First-principles data

When the reaction CH3CCH* → CH3CC* + H* on Si-terminated MnP-type RhSi(011) (axes b < a < c) is calculated with harmonic transition-state theory on RPBE//rev-vdW-DF2, the decadic logarithm of the forward rate coefficient in s⁻¹ at 200 °C is 0.9, the decadic logarithm of the forward rate coefficient in s⁻¹ at 300 °C is 3.1, the decadic logarithm of the forward rate coefficient in s⁻¹ at 400 °C is 4.7, the log10 of the backward rate constant in site⁻¹ s⁻¹ at 300 °C and unit coverages is 7.2 and the log10 of the reaction probability per incident gas molecule at 300 °C is -4.0.